Calculated properties

According to r2SCAN, Sc2VO4(AsO4) (I-4m2) has a highest polar longitudinal frequency of 964 cm-1.

At the r2SCAN level, Ca3Mg2Cu2P4 (P-3m1) shows a rms displacement along one axis at 0 K (Ca) of 0.051 Å, a rms displacement along one axis at 0 K (Mg) of 0.055 Å, a rms displacement along one axis at 0 K (Cu) of 0.047 Å and a rms displacement along one axis at 0 K (P) of 0.050 Å.